{"formula": "amorphous InGaZnO₄ with a low mass density of 5.53 g cm⁻³", "case": "Zn atom (bonded to 4 O; 3.19 Å from the defect) at an O vacancy holding one H (charge +1; as H on metal; the missing O was bonded to 1 In, 1 Ga and 1 Zn; nearest metals Zn at 1.9 Å, In at 2.1 Å, Ga at 2.7 Å, Zn at 3.4 Å and Zn at 3.4 Å)", "xc": "r2SCAN", "remark": "not checked against measurements; a learned potential made the glass; includes a lasting rearrangement of the glass; without the cell's charged background, about 0.2 eV higher per unit of positive charge; with the core hole its sign may differ", "initial-state Zn 1s binding-energy shift (relative to its element's mean in the defect-free film) [eV]": 0.12, "initial-state Zn 1s binding-energy shift (relative to the same atom without the defect) [eV]": 0.04}